Simulation summary

We ran HSE06 on Cu4S4SeSi2Te in No. 8 and found that its volume per atom is 19.8 Å³ per atom.

We ran r2SCAN on ScCu4ZnAl2 in P4/mmm (remark: doubtful: the k-mesh, or the interpolation on it, may be too coarse) and found that its lattice parameter along the a axis is 4.152 Å and its c lattice constant is 6.415 Å.